- ZrO2 in the tetragonal P42/nmc structure with Ho replacing 6.25% of the cations, charge-balanced by vacancies on 1.56% of the O sites, stress-free, one quasi-random Zr30Ho2O63 cell: r2SCAN+rVV10 mass density ρ 6.274 g/cm³, effective polar phonon frequency 226 cm-1
- AlIr (Pm-3m, cubic), randomly distributed substitutional Cl on Ir sites, 6.1 per 100 lattice sites, or 12% of the Ir sites: DFT-PBEsol (remark: many defects may have changed form on relaxing; not fully relaxed) ρ_calc 12.0 g/cm³, volume dilatation referred to a perfect lattice of as many sites (uncertain by no less than 0.5 percentage points) 3.7 %
- solid Cu(hfac)2(C4H4N2) (C4H4N2 has SMILES c1cncnc1), molecules joined by long bonds, space group I41cd, 8 formula units per primitive cell: rev-vdW-DF2 ρ_calc 2.000 g/cm³, lattice constant a 18.337 Å, lattice constant c 22.038 Å
- wurtzite GaN with Cr on 25% of the cation sites, stress-free, one quasi-random Ga36Cr12N48 cell: r2SCAN+rVV10 (remark: an electronic state is unsure) mass density ρ 5.789 g/cm³